With r²SCAN, we obtain for beta-N₄Si₃ (0001) (5.8 Å film) a theoretical band gap of 2.78 eV. When bulk N4Si3 (amorphous) is measured, the band gap is 5.0 eV (298 K).

Calculations on an ultrathin sheet of FePTe₃ with HSE06 yield a theoretical band gap of 1.15 eV.